Simulation summary

Q: What does RPBE at r2SCAN's lattice give for F on N's site next to Sc on Ga's site in wurtzite GaN (P63mc) (charge +2, Cs symmetry)?
A: The fluorine–scandium bond distance in the defect center is 2.092 Å.